- NbTiSi<sub>4</sub> (F222, #22), neutral antisite Ti on the Nb sublattice (Ti<sub>Nb</sub>), 36-atom cell, from the pure elements: GGA-PBEsol formation energy -0.1 eV
- beta-trisilicon tetranitride, O substituting for N (O<sub>N</sub>) (site 2 of 2), 1 in 16: GGA-PBE (remark: doubtful) total spin magnetic moment of the cell 0.106 μB, largest local magnetic moment (spin contribution) 0.009 μB
- ordered Ge<sub>0.5</sub>Si<sub>0.5</sub>O<sub>2</sub> (Cmmm, #65): B3LYP calculated widest band gap in the vicinity of the Fermi level 4.875 eV, calculated occupied-unoccupied gap 4.875 eV
- BiSb<sub>3</sub>Se<sub>2</sub>Te<sub>4</sub> (Cm, #8): GGA-PBE lowest optical phonon frequency at Γ (imaginary shown as negative) 35.54 cm⁻¹
- NiFeB<sub>2</sub> (Amm2, #38): GGA-PBE near-Fermi-level density of states (DOS, window half-width ≈ 0.2 eV) 0.389 states/eV per atom, Fermi velocity averaged over the Fermi surface 3.426 10⁵ m/s, spin polarisation in the vicinity of the Fermi level 9.53 %, largest local magnetic moment (spin contribution) 1.192 μB
- Cu2WP2Cl2 (Fmm2), sheet, 4 layers: r²SCAN+D3(BJ) cleaving energy 0.4 J m-2
- yttrium(III) oxide(010) surface (Pbcn, #60), 8.7 Å film: GGA-PBE surface energy σ 1.4 J m-2 [experimental value: Y2O3 (cubic, Ia-3): mean surface energy 1.66 J/m² (surface enthalpy)]
- Sc2Si3N4O3 (P-421m): GGA-PBEsol V/N 11 Å3/atom
- ordered SnS<sub>0.5</sub>SeTe<sub>0.5</sub> (P3m1, #156), neutral S monovacancy (V<sub>S</sub>), 24-atom cell: PBE+D3(BJ) near-Fermi-level density of states (DOS, window half-width ≈ 0.4 eV) 0.240 states/eV per atom
- ilmenite-type MgSnO3 (R-3), (0001) surface, 4.6 Å film: DFT-LDA surface energy σ 1.1 J m-2
- TiCo (Pm-3m, #221): GGA-PBEsol V/N 13 Å3/atom
- Al<sub>3</sub>P<sub>2</sub>As(11-20) surface (P3m1, #156), 3.9 Å film: HSE06@PBE calculated E<sub>g</sub> 2.9 eV
- ordered Ta<sub>0.5</sub>Nb<sub>0.5</sub>C (R-3m, #166), neutral C monovacancy (V<sub>C</sub>), 28-atom cell, from the pure elements: GGA-PBEsol (remark: doubtful: it includes the strain energy of another functional's geometry) formation energy 0.4 eV
- ordered InP<sub>0.5</sub>As<sub>0.5</sub> (Cm, #8): GGA-PBEsol average distance between In and its 4 nearest neighbours 2.591 Å
- ordered GaS<sub>0.5</sub>Se<sub>0.5</sub> (P-6m2, #187): PBE+D3(BJ) mass per unit volume 4.524 g/cm³, average nearest-neighbour interatomic distance 2.407 Å, cell parameter a 3.684 Å, unit cell dimension c 15.64 Å, average distance between S and its 3 nearest neighbours 2.369 Å
- Ni<sub>2</sub>PtCoFe<sub>4</sub> (P4/mmm, #123), Ga substituting for Ni (Ga<sub>Ni</sub>) (next to 8 Fe and 4 Pt), 1 in 8: r²SCAN near-Fermi-level density of states (DOS, window half-width ≈ 0.4 eV) 0.694 states/eV per atom, spin polarisation in the vicinity of the Fermi level -60.38 %, total spin magnetic moment of the cell 57.65 μB, largest local magnetic moment (spin contribution) 2.942 μB
- L12 Ni3Pt (Pm-3m): r²SCAN+rVV10 spin polarisation in the vicinity of the Fermi level -70.55 %, largest local magnetic moment (spin contribution) 0.899 μB, enthalpy of mixing ΔH<sub>mix</sub> with respect to pure Fm-3m platinum and Fm-3m nickel -86.44 meV/atom
- γ-magnesium orthogermanate, neutral Ge monovacancy (V<sub>Ge</sub>), 28-atom cell: BLYP+D3 total spin magnetic moment of the cell 4 μB
- MoW<sub>2</sub>Si<sub>6</sub>(100) surface (C2/m, #12), 5.9 Å film: GGA-PBE E<sub>vac</sub> − E<sub>F</sub> 4.9 eV
- Ni<sub>5</sub>PtFeMn (Pmm2, #25): GGA-PBE cell parameter a 3.643 Å, lattice constant b 7.215 Å, unit cell dimension c 7.281 Å
- aluminium thiophosphate (I-4, #82), Ge substituting for P (Ge<sub>P</sub>), 20% Ge: r²SCAN0 calculated occupied-unoccupied gap 0.000 eV
- VNbC2 (P-6m2), (11-20) surface, 9.1 Å film: GGA-PBEsol E<sub>vac</sub> − E<sub>F</sub> 3.9 eV
- 3R-MoSSe: PBE+D3(BJ) V/N 18 Å3/atom
- molybdenum(IV) sulfide, neutral S monovacancy (V<sub>S</sub>) in a sheet, under +1.2% of biaxial strain in its plane, 36-atom cell: DFT-LDA ionization potential 6.0 eV